DFT results

As2O3, sheet; DFT-PBEsol; E_f -1.21 eV/atom
AgSnF6 (space group P-1), +3% biaxial strain in the (001) plane; DFT (LDA) (remark: doubtful); average nearest-neighbor distance ⟨d_NN⟩ 1.987 angstrom
Pd3AgCuIn (space group P3m1); DFT-PBEsol; E_f -0.28 eV/atom
PbTiO2S (space group Pmm2); DFT-PBEsol; E_f -1.83 eV/atom
tin diselenide (SnSe2), 2D form; DFT-PBE; valence band maximum below the vacuum level 6.04 eV
YNiC2 (space group Amm2); DFT-PBE; DOS near E_F (about ±0.2 eV) 0.323 states/eV per atom; average electron speed at the Fermi level 3.494 10⁵ m/s
ordered In0.25Ga0.75Se (space group P3m1); GW (G₀W₀@PBE); calculated lowest direct bandgap 1.472 eV
rock-salt MgSe (space group Fm-3m), +1.2% biaxial strain in the (111) plane; GW (G₀W₀@PBE); calculated lowest direct bandgap 3.663 eV; vs experimental value: unstrained MgSe (zinc blende, F-43m): band gap = 4.05 eV (300 K)
NaLaHf2O6 (space group I-42m), -1% uniaxial strain along [001]; DFT-PBEsol; reciprocal of the direction-averaged inverse hole effective mass 1.148 m_e; E(ε) − E(0) 1.437 meV/atom; uniaxial stress (tension positive) -3.392 GPa
InAl2N3 (space group Immm), on the lattice of GaAl2N3; DFT-PBE; electron effective mass 0.37 m_e
hexagonal lithium phosphide; WC; C33 101.6 GPa; C44 25.21 GPa
ordered HgS0.4Se0.6 (space group I-4m2); Stillinger-Weber (force field); lowest zone-centre optic mode frequency (negative when imaginary) 37.10 cm⁻¹
TaNb2CN2 (space group C2/m), at 8 GPa; DFT-PBE; atomic volume 10.7 Å³/atom
SnZnO2 (space group P3m1); DFT (r2SCAN); electron effective mass 0.61 m_e
Mn8Pd4B (space group Fd-3m); DFT-PBE; a-axis lattice constant 11.78 angstrom
TaNb5CN5 (space group P3m1); DFT-PBEsol; DOS near E_F (about ±0.4 eV) 0.439 states/eV per atom